Computed values

We ran PBE+D3(BJ) on La<sub>8</sub>O<sub>4</sub>Se<sub>7</sub>S [P1] (remark: doubtful: it includes the strain energy of another functional's geometry) and found that its energy of mixing ΔE<sub>mix</sub> (reference states: La<sub>2</sub>OSe<sub>2</sub> and La<sub>2</sub>OS<sub>2</sub>, both in space group P21/c) is -0.964 meV atom⁻¹.